Calculated properties

titanium disilicide in #70, random distribution of Ta on the Ti sublattice, 36% of Ti sites, equivalent to 11.9 per 100 total lattice sites, no thermal vibrations, isotropic average by LDA + Kubo-Greenwood on PBEsol geometries (remark: the extrapolation to zero broadening is over 20% unsure) => residual (zero-temperature) resistivity 13.6 μΩ cm, ratio of residual resistivity ρ_0 to defect content 1.1 μΩ cm per % of sites
W in Im-3m, randomly placed Hf atoms on W sites, 12.0 per 100 lattice sites, atoms at rest, averaged over directions by PBEsol + Kubo-Greenwood (remark: spin-orbit coupling, which is left out, would probably raise it) => residual (zero-temperature) resistivity 16.4 μΩ cm, ratio of residual resistivity ρ_0 to defect content 1.4 μΩ cm per % of sites
dicobalt silicide in #62, random distribution of cobalt vacancies, 12.0 defects per 100 total sites or 18% of Co sites, initial moments parallel, no phonons, isotropic average, spin-up and spin-down conductivities summed by r2SCAN + Kubo-Greenwood on PBEsol geometries (remark: spin mixing could raise it; the host has few or slow carriers, so it may be off severalfold; any ferromagnetism of this host is weak, and may not be real; a cell changed shape, which a film might not allow; this functional tends to overestimate metals' moments) => residual (zero-temperature) resistivity 176 μΩ cm, ratio of residual resistivity ρ_0 to defect content 15 μΩ cm per % of sites
amorphous Co50Mo50, melt-quenched, begun with parallel moments, atoms at rest, two spin channels in parallel by LDA + Kubo-Greenwood on PBEsol geometries (remark: the same calculation in PBEsol missed its lab check on glasses; spin mixing could raise it; a learned potential made the glass) => ρ(T → 0) 106 μΩ cm
nickel monoaluminide in #221, random distribution of Ge on the Al sublattice, 12% of Al sites, equivalent to 6.1 per 100 total lattice sites, no thermal vibrations, isotropic average by PBEsol + Kubo-Greenwood => residual (zero-temperature) resistivity 3.4 μΩ cm, ratio of residual resistivity ρ_0 to defect content 0.55 μΩ cm per % of sites
Cu₂Al₃ in #164, random distribution of copper vacancies, 15% of Cu sites, equivalent to 6.0 per 100 total lattice sites, no thermal vibrations, isotropic average by LDA + Kubo-Greenwood on PBEsol geometries => residual (zero-temperature) resistivity 17.0 μΩ cm, ratio of residual resistivity ρ_0 to defect content 2.8 μΩ cm per % of sites
rhodium in #225, random distribution of Cu on the Rh sublattice, N_defects/N_sites = 12.0/100, static ions, directional average by r2SCAN + Kubo-Greenwood on PBEsol geometries => residual (zero-temperature) resistivity 28.1 μΩ cm, ratio of residual resistivity ρ_0 to defect content 2.3 μΩ cm per % of sites
nickel monosilicide in #62, vanadium atoms randomly occupying nickel lattice sites, 3.1 defects per 100 total sites or 6% of Ni sites, initial moments parallel, no phonons, isotropic average, spin-up and spin-down conductivities summed by r2SCAN + Kubo-Greenwood on PBEsol geometries (remark: spin mixing could raise it; this functional tends to overestimate metals' moments) => residual (zero-temperature) resistivity 81.4 μΩ cm, ratio of residual resistivity ρ_0 to defect content 26 μΩ cm per % of sites
non-crystalline Ru₄₅W₃₀C₂₅, liquid-quenched, without atomic vibrations by PBEsol + Kubo-Greenwood (remark: the same calculation in r2SCAN missed its lab check on glasses; some light atoms bonded to each other; a learned potential made the glass) => ρ(T → 0) 140 μΩ cm
vanadium disilicide in #180, anti-site disordering, chemical long-range order 0.76 (1 ordered, 0 random), started with aligned moments, no lattice vibrations, averaged over all directions, both spin channels combined as parallel resistors by LDA + Kubo-Greenwood on PBEsol geometries (remark: not checked against measurements; spin mixing could raise it; the host has few or slow carriers, so it may be off severalfold) => residual (zero-temperature) resistivity 206 μΩ cm
trititanium aluminide in #194, random distribution of aluminum vacancies, 25% of Al sites, equivalent to 6.2 per 100 total lattice sites, no thermal vibrations, isotropic average by PBEsol + Kubo-Greenwood (remark: unreliable and perhaps mostly an artifact, as the method gives even the perfect crystal a sizable resistivity; the host has few or slow carriers, so it may be off severalfold; the lattice partly rebuilt itself on relaxing; a cell changed shape, which a film might not allow; not fully relaxed) => residual (zero-temperature) resistivity 153 μΩ cm, ratio of residual resistivity ρ_0 to defect content 24 μΩ cm per % of sites
nickel disilicide in #225, random distribution of Al on the Si sublattice, 9% of Si sites, equivalent to 5.8 per 100 total lattice sites, no thermal vibrations, isotropic average by PBEsol + Kubo-Greenwood (remark: the extrapolation to zero broadening is over 20% unsure) => residual (zero-temperature) resistivity 8.4 μΩ cm, ratio of residual resistivity ρ_0 to defect content 1.4 μΩ cm per % of sites
titanium trialuminide in #139, anti-site disordering, D0₂₂, LRO parameter 0.89 (1 = perfect order, 0 = random), FM starting configuration, no lattice vibrations, orientation-averaged, spin channels conducting in parallel by LDA + Kubo-Greenwood on PBEsol geometries (remark: not checked against measurements; spin mixing could raise it; relaxed without spin) => residual (zero-temperature) resistivity 106 μΩ cm
non-crystalline Ru₄₅Si₃₀N₂₅, liquid-quenched, without atomic vibrations by r2SCAN + Kubo-Greenwood on PBEsol geometries (remark: this method missed its lab check on glasses; the true value may be far higher, owing to localization; its elements have begun to separate, so it may depend on the cell's size; quenched so fast that a real film may be bonded otherwise; not fully relaxed; a learned potential made the glass) => ρ(T → 0) 322 μΩ cm
iridium in #225, random distribution of W on the Ir sublattice, N_defects/N_sites = 5.8/100, static ions, directional average by LDA + Kubo-Greenwood on PBEsol geometries (remark: spin-orbit coupling, which is left out, would probably raise it) => residual (zero-temperature) resistivity 12.6 μΩ cm, ratio of residual resistivity ρ_0 to defect content 2.2 μΩ cm per % of sites
tantalum in #229, random distribution of Nb on the Ta sublattice, N_defects/N_sites = 12.0/100, static ions, directional average by PBEsol + Kubo-Greenwood (remark: spin-orbit coupling, which is left out, would probably raise it) => residual (zero-temperature) resistivity 1.6 μΩ cm, ratio of residual resistivity ρ_0 to defect content 0.13 μΩ cm per % of sites